First-principles data

According to PET-OMat-S (machine-learned potential), Al5P4Bi (I-4) has a lowest Γ-point phonon frequency excluding acoustic modes (imaginary reported as negative) of 96.07 cm-1.

At the PET-OMat-S (machine-learned potential) level, HfZrO4 (P-4m2) (at 12 GPa) shows a lowest Γ-point phonon frequency excluding acoustic modes (imaginary reported as negative) of 126.6 cm-1.

According to GGA-PBEsol, Si₃Ge₂Sn (#156) (+1% (0001) biaxial strain, out-of-plane dimension fixed) has a lowest Γ-point phonon frequency excluding acoustic modes (imaginary reported as negative) of 54.26 cm-1.

At the GGA-PBEsol level, Ba₂CuO₂Cl (#166) (-2% (0001) biaxial strain) shows a lowest Γ-point phonon frequency excluding acoustic modes (imaginary reported as negative) of 43.02 cm-1, an average electronic part of the relative permittivity of 3.844, a direction-averaged n(0) of 1.960 and a birefringence Δn (ne − no) of -0.089.

At the PET-OMat-S (machine-learned potential) level, CaCu₂P₂ (#139) shows a lowest Γ-point phonon frequency excluding acoustic modes (imaginary reported as negative) of -32.16 cm-1.

According to PET-OMat-S (machine-learned potential), TaSiC2 (P63mc) has a lowest Γ-point phonon frequency excluding acoustic modes (imaginary reported as negative) of 50.26 cm-1.

At the PET-OMat-S (machine-learned potential) level, VNbS₄ (#119) shows a lowest Γ-point phonon frequency excluding acoustic modes (imaginary reported as negative) of -72.11 cm-1.

According to PET-OMat-S (machine-learned potential), Sn₂PbSi (#25) has a lowest Γ-point phonon frequency excluding acoustic modes (imaginary reported as negative) of 33.61 cm-1.

At the GGA-PBEsol level, LiNbS3 (P4mm) shows a lowest Γ-point phonon frequency excluding acoustic modes (imaginary reported as negative) of -76.70 cm-1.

At the GFN1-xTB (tight binding) level, MoSSe (#187) (uniaxial [0001] strain of -1%) (remark: doubtful: it relaxed to a cell whose proportions differ from the given one's by over 8%) shows a lowest Γ-point phonon frequency excluding acoustic modes (imaginary reported as negative) of 21.39 cm-1.

At the r²SCAN level, RhPb (#194) shows a lowest Γ-point phonon frequency excluding acoustic modes (imaginary reported as negative) of 104.8 cm-1.

At the GGA-PBE level, rhombohedral potassium niobium oxide (ε = -2.4% along [112̄0], all other strain components zero) shows a lowest Γ-point phonon frequency excluding acoustic modes (imaginary reported as negative) of 172.0 cm-1.